We ran DD-PBE0 on HSE06 geometries on an interstitial Fe atom ($\mathrm{Fe_{i}}$) in β-Si$_{3}$N$_{4}$ (charge +2, spin 2, about Ci symmetry) and found that its spin population summed over all Fe atoms is 3.73 electrons, its spin population summed over all N atoms is 0.26 electrons and its spin population summed over all Si atoms is 0.01 electrons.

When the reaction O-H* + Hf(OiPr)4 → O-Hf(OiPr)3* + iPrOH (Hf(OiPr)4 = tetraisopropoxohafnium) at a full inhibitor layer of (dimethylamino)trimethylsilane (bound by SiMe3(NMe2) + H* → SiC3H9* + C2H7N; 2.8 per nm²) on amorphous SiO$_{2}$ surface with an OH density of 4.1 nm⁻² (1.45 nm² cell) is calculated with HSE06-D3(BJ)//r2SCAN+rVV10 (remark: not checked against measurements; one patch of a glass that a learned potential made; the slab has a lower form), the transition-state energy relative to the separated reactants is 0.53 eV, the surface reaction barrier starting from the adsorbed state is 1.44 eV, the increase in TS energy caused by the inhibitor, relative to the uninhibited surface, each at its best site is 1.88 eV, the reaction energy from the separated reactants to the adsorbed products is 0.38 eV and the overall energy change of reaction from isolated reactants to isolated products is 0.44 eV.

We ran ωB97M-V//ωB97X-D3(BJ) on the gas-phase dissociation B(allyl)Me2⁺ → B(allyl)Me + CH3⁺ (remark: not checked against measurements) and found that its dissociation energy (T = 0 K) is 4.79 eV.

When MoOF4 adsorbed on a full inhibitor layer of butanethiol (bound by BuSH → C4H9* + S* + ½ H2; 2.7 per nm²), less one molecule per cell, on bare W(110) (1.48 nm² cell) is calculated with optB88-vdW//r2SCAN+rVV10 (remark: not checked against measurements), the adsorption energy for molecular (undissociated) adsorption, negative if favorable is -3.55 eV.

When the gas-phase dissociative ionization e⁻ + Te(iPr)2 → Te(iPr)⁺ + iPr + 2 e⁻ is calculated with PBE0-D3(BJ)//ωB97X-D3(BJ) (remark: not checked against measurements), the thermodynamic threshold energy at 0 K is 10.02 eV.

We ran HSE06 ΔSCF on r2SCAN+rVV10 geometries on a surface O atom (bonded to 3 Al, and to Ta of the adsorbate; level with the adsorbate-free surface's top heavy atom; one of 3 alike) beside intact adsorbed TaCl5 on clean α-Al$_{2}$O$_{3}$(0001) surface (coverage 0.73 per nm²) (remark: its lab check passed, but had no case like this) and found that its O 1s binding energy (referenced to the vacuum level of the adsorbate-free surface, calibrated to one measured line) is 536.32 eV and its O 1s binding energy shift relative to the substrate peak is 1.08 eV.

We ran CCSD(T)//ωB97X-D3(BJ) on the gas-phase dissociative electron attachment e⁻ + toluene → C7H7⁻ (SMILES Cc1[c]cccc1) + H (remark: not checked against measurements) and found that its thermodynamic threshold energy at 0 K is 3.65 eV.

When the coincidence interface of Rh(111) with bcc Ta(110) (matched at 6:5 surface cells, rotated by 19.5°, Ta strained by -0.4% and -2.4%) is calculated with r2SCAN+rVV10 (remark: not checked against measurements; an idealized interface), the W$_{sep}$ for cleavage within the Rh, interfacial Rh layer left on the interface is 4.25 J/m².